gaseous AlH3(py) (name: trihydrido(pyridine)aluminium) was studied in binary-encounter-Bethe (BEB) theory on Hartree-Fock orbitals with an ωB97M-V threshold (remark: this method missed its lab check), where its peak total electron-impact ionization cross section equals 15.7 Å².

MoO2(acac)2 on Mo(110) bearing 14.3 Al per square nanometre (1.75 nm² cell, acac: acetylacetonate) was studied in rev-vdW-DF2 (remark: this method missed its lab check on clean surfaces; an adsorbed state may be short-lived), where its change in adsorption energy from the clean surface (positive if weaker) equals 0.91 eV.